First-principles data

FeAl2S4 (iron thioaluminate) (space group I-4, No. 82)
functional: DFT (r2SCAN)
m* of holes parallel to the (001) plane: 7.6 m_e